{"formula": "CrIr2Rh", "sg": "I4/mmm", "xc": "HSE06 hybrid DFT", "net magnetic moment μ [Bohr magnetons per atom]": 0.56}
{"formula": "HfIrRhSn", "sg": "I-4m2", "case": "Zr replacing Hf, 1 in 8", "xc": "PET-OMat-S (machine-learned potential)", "ΔE_sub [eV]": 0.06}
{"formula": "Ca3Zn2Ga9", "sg": "C2/m", "case": "Zr substituting for Ca (12-fold site), 1 in 6", "xc": "r2SCAN meta-GGA", "ΔE_sub [eV]": 0.70}
{"formula": "Ta5W2", "sg": "R-3m", "case": "(0001) surface plane, 19.5 Å film", "xc": "BEEF-vdW", "N(E) within ~0.2 eV of EF [states/eV per atom]": 1.079}